Calculated properties

According to r²SCAN+rVV10, DyCsS$_{2}$ in R-3m has an elastic constant (C11) of 89.9 GPa, an elastic constant (C12) of 24.5 GPa, an elastic constant (C13) of 27.5 GPa, an elastic constant (C33) of 96.8 GPa, an elastic constant (C44) of 28.6 GPa and an elastic constant (C14) of 11.0 GPa.
According to r²SCAN+rVV10, C$_{6}$H$_{12}$F$_{6}$O$_{8}$S$_{4}$Sr in C2/c has an elastic constant (C11) of 21.9 GPa, an elastic constant (C12) of 7.2 GPa, an elastic constant (C13) of 12.3 GPa, an elastic constant (C22) of 29.6 GPa, an elastic constant (C23) of 7.1 GPa and an elastic constant (C33) of 34.7 GPa.
At the r²SCAN level, In$_{5}$Ag$_{4}$Ba$_{2}$ in Fmmm shows an elastic constant (C11) of 68.9 GPa, an elastic constant (C12) of 33.0 GPa, an elastic constant (C13) of 42.3 GPa, an elastic constant (C22) of 60.9 GPa, an elastic constant (C23) of 44.6 GPa and an elastic constant (C33) of 77.4 GPa.
According to r²SCAN, Pd5Ag2Sn in I4/mmm has an elastic constant (C11) of 203 GPa, an elastic constant (C12) of 105 GPa, an elastic constant (C13) of 139 GPa, an elastic constant (C33) of 182 GPa, an elastic constant (C44) of 81.2 GPa and an elastic constant (C66) of 47.0 GPa.
According to r²SCAN, Er$_{2}$SrO$_{4}$ in Pnma has an elastic constant (C11) of 191 GPa, an elastic constant (C12) of 75.9 GPa, an elastic constant (C13) of 68.6 GPa, an elastic constant (C22) of 298 GPa, an elastic constant (C23) of 92.8 GPa and an elastic constant (C33) of 245 GPa.
According to r²SCAN, InAg$_{3}$Sc in Cmcm has an elastic constant (C44) of 55.6 GPa, an elastic constant (C55) of 2.7 GPa and an elastic constant (C66) of 50.1 GPa.
At the r²SCAN level, In$_{2}$RhCa in Cmcm shows an elastic constant (C44) of 34.6 GPa, an elastic constant (C55) of 58.2 GPa and an elastic constant (C66) of 26.8 GPa.
According to r²SCAN+rVV10, C$_{8}$H$_{18}$O$_{12}$U in P-1 has an elastic constant (C24) of 3.4 GPa, an elastic constant (C25) of 1.8 GPa, an elastic constant (C26) of 1.1 GPa, an elastic constant (C34) of 4.7 GPa, an elastic constant (C35) of 2.5 GPa and an elastic constant (C36) of 2.6 GPa.